r2SCAN+rVV10 predicts that BiIn3S6 (P21/m, no. 11) has a volumetric mass density of 5.37 g/cm^3, an energy relative to the most stable decomposition products of 25 meV atom⁻¹ and a cohesive energy of 3.57 eV/atom. r2SCAN+rVV10 gives Zn4Te3S (Pmm2) a volumetric mass density of 5.46 g/cm^3, an energy relative to the most stable decomposition products of 37 meV atom⁻¹ and a cohesive energy of 2.77 eV/atom. r²SCAN gives AuSeO3 (P-1) a volumetric mass density of 6.61 g/cm^3, an energy relative to the most stable decomposition products of 22 meV atom⁻¹ and a cohesive energy of 3.37 eV/atom. r²SCAN gives Ta2Cu (P4/nmm, no. 129) a volumetric mass density of 14.75 g/cm^3, an energy relative to the most stable decomposition products of 35 meV atom⁻¹, a cohesive energy of 6.57 eV/atom and a total DOS at the Fermi energy of 0.58 per eV per atom.